DFT results

Li₂Sn₅ (P4/mbm), r2SCAN-relaxed structure
functional: PBEsol + Boltzmann transport with a constant mean free path
remark: the same calculation in r2SCAN missed its lab check; a component's sign depends on the scattering that is assumed
initial slope dρ_H/dB of the ordinary Hall resistivity for B ∥ a at 295 K (negative if electron-like): 0.035 ×10⁻¹⁰ m³/C
low-field ordinary RH (295 K, H ∥ c): 0.479 ×10⁻¹⁰ m³/C
directionally averaged low-field Hall coefficient R0 at T = 295 K: 0.183 ×10⁻¹⁰ m³/C